crystal; symmetry; system; functional; remark; result
Na2PtAs2; Cmcm, orthorhombic; -; DFT (PBE); -; volume 22.9 Å³ per atom
ε-FeSi-type NiSi; -; Ni-site Ir (Ir_{Ni}), substitution level 1/16; optB86b-vdW; doubtful: it includes the strain energy of another functional's geometry; substitution energy -0.32 eV